First-principles data

crystal & space group & method & result \\
\hline
Y7AlN8 & No. 8 & MACE-MPA-0+D3(BJ) (machine-learned potential) & GH 52.66 GPa; VRH-averaged elastic modulus E 137.2 GPa; Poisson's ratio (Voigt–Reuss–Hill average) 0.302; aggregate compressional wave velocity VP 6.155 km s⁻¹; polycrystalline shear wave velocity 3.276 km s⁻¹; θD from elastic constants 431.6 K \\
Ti4WN5 & Immm & SevenNet-0 (machine-learned potential) & GH 101.2 GPa; VRH-averaged elastic modulus E 273.1 GPa; Poisson's ratio (Voigt–Reuss–Hill average) 0.349; aggregate compressional wave velocity VP 7.571 km s⁻¹; polycrystalline shear wave velocity 3.646 km s⁻¹; θD from elastic constants 571.9 K \\
AgCu2Sn & Pmm2 & PET-OMat-S (machine-learned potential) & GH 24.52 GPa; VRH-averaged elastic modulus E 67.44 GPa \\
1T-HfSe2 & P-3m1 & optB88-vdW & GH 22.83 GPa; VRH-averaged elastic modulus E 56.24 GPa; second-order elastic constant C11 119.7 GPa; second-order elastic constant C12 24.88 GPa; second-order elastic constant C13 9.90 GPa \\
cubic LaOF & No. 216 & PET-OMAD-S+D3(BJ) (machine-learned potential) & GH 161.3 GPa; VRH-averaged elastic modulus E 387.8 GPa; structural energy difference relative to the R-3m form 32.33 meV per atom; Poisson's ratio (Voigt–Reuss–Hill average) 0.202; aggregate compressional wave velocity VP 8.416 km s⁻¹; polycrystalline shear wave velocity 5.145 km s⁻¹ \\
InGa3N4 & No. 156 & DFT-PBE & GH 83.72 GPa; VRH-averaged elastic modulus E 212.6 GPa; second-order elastic constant C11 271.0 GPa; second-order elastic constant C12 99.75 GPa; second-order elastic constant C13 80.87 GPa \\
CsCl-type PdMg & - & MACE-MPA-0 (machine-learned potential) & GH 33.87 GPa; VRH-averaged elastic modulus E 89.99 GPa; second-order elastic constant C11 109.0 GPa; second-order elastic constant C12 76.72 GPa; second-order elastic constant C44 55.38 GPa; Poisson's ratio (Voigt–Reuss–Hill average) 0.329 \\
SiGe & No. 187 & DFT (LDA) & GH 56.94 GPa; VRH-averaged elastic modulus E 139.5 GPa; second-order elastic constant C11 171.4 GPa; second-order elastic constant C12 48.46 GPa; second-order elastic constant C13 31.76 GPa \\
PbCdSe2 & P4/mmm & PET-OMAD-S (machine-learned potential) & GH 25.24 GPa; VRH-averaged elastic modulus E 65.80 GPa; second-order elastic constant C11 89.03 GPa; second-order elastic constant C12 56.47 GPa; second-order elastic constant C13 22.59 GPa; second-order elastic constant C33 121.0 GPa \\
Rb2Bi3 & No. 69 & PET-OMat-S (machine-learned potential) & GH 6.37 GPa; VRH-averaged elastic modulus E 17.09 GPa; Poisson's ratio (Voigt–Reuss–Hill average) 0.340; aggregate compressional wave velocity VP 2.087 km s⁻¹; polycrystalline shear wave velocity 1.027 km s⁻¹; θD from elastic constants 97.35 K \\
CuCo3 & P-6m2 & PET-OMat-S (machine-learned potential) & GH 76.35 GPa; VRH-averaged elastic modulus E 199.5 GPa; second-order elastic constant C11 294.6 GPa; second-order elastic constant C12 138.7 GPa; second-order elastic constant C13 91.91 GPa; second-order elastic constant C33 313.3 GPa \\
GeBiSbTe4 & No. 160 & DFT (LDA) & GH 26.64 GPa; VRH-averaged elastic modulus E 65.94 GPa; second-order elastic constant C11 85.55 GPa; second-order elastic constant C12 22.74 GPa; second-order elastic constant C13 28.35 GPa; second-order elastic constant C33 53.75 GPa \\
CaMgCuS3 & No. 189 & PET-MAD-S 1.6 (machine-learned potential) & GH 6.10 GPa; VRH-averaged elastic modulus E 17.74 GPa; highest Γ-point phonon frequency of the simulation cell 332.4 cm^-1; energy difference ΔE with respect to the P-6 ordered configuration 8.179 meV per atom \\
RbMgBi & No. 129 & DFT (r2SCAN) & GH 12.66 GPa; VRH-averaged elastic modulus E 31.40 GPa; second-order elastic constant C11 48.54 GPa; second-order elastic constant C12 6.97 GPa; second-order elastic constant C13 11.32 GPa \\
Cd7HgTe8 & No. 8 & SevenNet-0 (machine-learned potential) & GH 9.98 GPa; VRH-averaged elastic modulus E 27.32 GPa \\
PbSi6C7 & No. 160 & MACE-MPA-0 (machine-learned potential) & GH 121.1 GPa; VRH-averaged elastic modulus E 303.2 GPa; second-order elastic constant C11 388.1 GPa; second-order elastic constant C12 119.9 GPa; second-order elastic constant C13 99.22 GPa; second-order elastic constant C33 419.2 GPa \\
Ru3Co6Cu5 & No. 156 & PET-OMat-S (machine-learned potential) & GH 81.82 GPa; VRH-averaged elastic modulus E 212.7 GPa; second-order elastic constant C11 311.3 GPa; second-order elastic constant C12 133.6 GPa; second-order elastic constant C13 100.6 GPa; second-order elastic constant C33 305.5 GPa \\
AgCuSn & No. 139 & PET-OMAD-S (machine-learned potential) & GH 9.87 GPa; VRH-averaged elastic modulus E 28.53 GPa; second-order elastic constant C11 116.3 GPa; second-order elastic constant C12 61.06 GPa; second-order elastic constant C13 73.21 GPa; second-order elastic constant C33 154.4 GPa \\
TaCrN2 & P3m1 & PET-OMat-S (machine-learned potential) & GH 43.65 GPa; VRH-averaged elastic modulus E 122.0 GPa; second-order elastic constant C11 267.9 GPa; second-order elastic constant C12 174.4 GPa; second-order elastic constant C13 150.2 GPa; second-order elastic constant C33 312.6 GPa \\
Zr6TiTe2 & P-62m & MACE-MPA-0 (machine-learned potential) & GH 40.75 GPa; VRH-averaged elastic modulus E 108.5 GPa; second-order elastic constant C11 152.9 GPa; second-order elastic constant C12 83.47 GPa; second-order elastic constant C13 87.59 GPa; second-order elastic constant C33 144.3 GPa \\
TaNbP2 & P-6 & PET-OMat-S (machine-learned potential) & GH 27.71 GPa; VRH-averaged elastic modulus E 78.09 GPa; second-order elastic constant C11 164.1 GPa; second-order elastic constant C12 148.3 GPa; second-order elastic constant C13 108.3 GPa; second-order elastic constant C33 228.5 GPa \\
marcasite-type FeSe2 & No. 58 & DFT-PBEsol & GH 102.8 GPa; VRH-averaged elastic modulus E 247.5 GPa; Poisson's ratio (Voigt–Reuss–Hill average) 0.203; aggregate compressional wave velocity VP 6.095 km s⁻¹; polycrystalline shear wave velocity 3.719 km s⁻¹ \\
chalcopyrite ZnSiSb2 & - & PET-OMAD-S (machine-learned potential) & GH 30.30 GPa; VRH-averaged elastic modulus E 76.02 GPa; second-order elastic constant C11 79.03 GPa; second-order elastic constant C12 37.83 GPa; second-order elastic constant C13 38.27 GPa; second-order elastic constant C33 77.85 GPa \\
Cs2LiInI6 & No. 123 & MACE-MPA-0 (machine-learned potential) & GH 5.21 GPa; VRH-averaged elastic modulus E 13.45 GPa; second-order elastic constant C11 29.90 GPa; second-order elastic constant C12 7.87 GPa; second-order elastic constant C13 6.28 GPa; second-order elastic constant C33 9.95 GPa \\